First-principles data

compound, case, theory, remark, result
α-cristobalite SiO2(101) with 4.9 single silanols per nm², "reaction O-Ta(NMe2)4* + H2O → O-Ta(NMe2)3(OH)* + HNMe2 (co-reactant's ligand exchange; following O-H* + Ta(NMe2)5 → O-Ta(NMe2)4* + HNMe2; the grafted Ta is bonded to one O of the surface), 1.63 nm² cell", ωB97M-V//r²SCAN+rVV10, r2SCAN+rVV10 missed its lab check on barriers, "activation barrier (from the adsorbed state) 0.34 eV; transition-state energy (relative to the separated reactants) -0.31 eV; reverse barrier (from the adsorbed products) 1.14 eV; overall barrier (largest rise from any state to a later one, desorption included) 1.05 eV"
a-TiO₂ with a surface OH coverage of 4.1 per nm², "reaction OH* + Hacac → acac* + H2O (Hacac = acetylacetone (enol)), simulation cell cross-section 1.46 nm²", r²SCAN+rVV10, this method missed its lab check on barriers; one patch of a glass that a learned potential made, activation barrier (from the adsorbed state) 0.00 eV; transition-state energy (relative to the separated reactants) -1.24 eV
otherwise H-terminated Si(001)-(2×1), "reaction Cl* + H* → HCl(g) (recombinative desorption) at the two atoms of one dimer (Si-Cl and Si-H), periodic surface cell, 2.36 nm²", r²SCAN+rVV10, this method missed its lab check on barriers; no saddle was found, activation barrier 3.07 eV
"Si0.5Ge0.5(100), with OH on each dimer's Si and H on its Ge, on alternate sides of the row", "reaction Ge-H* + BuSH → Ge-SBu* + H2 (BuSH = butanethiol), simulation cell cross-section 1.22 nm²", HSE06-D3(BJ)//r²SCAN+rVV10, r2SCAN+rVV10 missed its lab check on barriers; one random arrangement of the alloy, activation barrier (from the adsorbed state) 1.69 eV; transition-state energy (relative to the separated reactants) 0.95 eV
clean α-Al₂O₃(0001), "ligand transfer O* + SiF4 → O-SiF3* + F*, which hands F to a top Al atom (originally bonded to 3 O), 1.37 nm^2 surface supercell", RPBE//r²SCAN+rVV10, not checked against measurements; the saddle may be that of another motion, activation barrier (from the adsorbed state) 0.34 eV; transition-state energy (relative to the separated reactants) -0.86 eV; reverse barrier 1.22 eV
amorphous WO3 with 4.1 OH per nm² (a model of tungsten's native oxide), "reaction HfCp2Me2 → Hf(C5H5)2Me* + Me* (HfCp2Me2 = bis(cyclopentadienyl)dimethylhafnium), 1.46 nm² cell", HSE06-D3(BJ)//r²SCAN+rVV10, r2SCAN+rVV10 missed its lab check on barriers; one patch of a glass that a learned potential made, activation barrier (from the adsorbed state) 0.40 eV; transition-state energy (relative to the separated reactants) -0.47 eV
clean Ru(0001), "reaction SiMe2(nBu)(NMe2) → SiMe2(nBu)* + NMe2* (SiMe2(nBu)(NMe2) = butyl(dimethylamino)dimethylsilane), simulation cell cross-section 1.01 nm²", rev-vdW-DF2//r²SCAN+rVV10, r2SCAN+rVV10 missed its lab check on barriers; a lower path may exist; crowded by its periodic images, activation barrier (from the adsorbed state) 1.05 eV; transition-state energy (relative to the separated reactants) -0.36 eV
a-HfO₂ with a surface OH coverage of 6.7 per nm², "reaction O-H* + Hf(MeCp)2Me2 → O-Hf(MeCp)2Me* + CH4 (Hf(MeCp)2Me2 = dimethylbis(methylcyclopentadienyl)hafnium) at a full inhibitor layer of aniline (bound by aniline + OH* → C6H6N* + H2O; 4.2 per nm²), simulation cell cross-section 1.19 nm²", r²SCAN+rVV10, "not checked against measurements; crowded by its periodic images; from a constrained structure, not a true saddle; one patch of a glass that a learned potential made", activation barrier (from the adsorbed state) 5.09 eV
clean NiAl(110) surface, "etch step HCl(g) → Cl (on 1 Al and 2 Ni) + H (on 1 Al and 1 Ni) (HCl breaking its H-Cl bond), 0.92 nm^2 surface supercell", r²SCAN+rVV10, not checked against measurements, activation barrier (from the adsorbed state) 0.14 eV; transition-state energy (relative to the separated reactants) -0.10 eV; reverse barrier 1.29 eV
otherwise clean GaAs(001)-β2(2×4) surface, "reaction H2(g) + CH3* → H* + CH4(g) (exchange with a surface group; the molecule's H atom bonds to the surface group's C atom, and the rest of the molecule stays on the surface) at a surface Ga atom at the trench's edge, adjacent As-H group, surface supercell of 2.55 nm²", r²SCAN+rVV10, not checked against measurements, "activation barrier (from the adsorbed state) 2.24 eV; transition-state energy (relative to the separated reactants) 2.15 eV; reverse barrier (from the adsorbed products) 2.64 eV; overall barrier (largest rise from any state to a later one, desorption included) 2.24 eV"
AlN(0001̄):H, "reaction In(CH3)3(g) + H* → In(CH3)2* + CH4(g) (exchange with a surface group; the molecule's C atom bonds to the surface group's H atom, and the rest of the molecule stays on the surface) at a surface N atom, 3/4 ML H, 1.00 nm² supercell", HSE06-D3(BJ)//r²SCAN+rVV10, not checked against measurements, activation barrier (from the adsorbed state) 1.42 eV; transition-state energy (relative to the separated reactants) -0.55 eV; reverse barrier (from the adsorbed products) 1.15 eV
2×1-reconstructed Ge(100) with both atoms of each dimer terminated by one H apiece, "reaction Ge-H* + Ge2H6 → Ge-GeH2(GeH3)* + H2, simulation cell cross-section 1.28 nm²", r²SCAN+rVV10, this method missed its lab check on barriers; a lower path may exist, activation barrier (from the adsorbed state) 1.76 eV; transition-state energy (relative to the separated reactants) 1.38 eV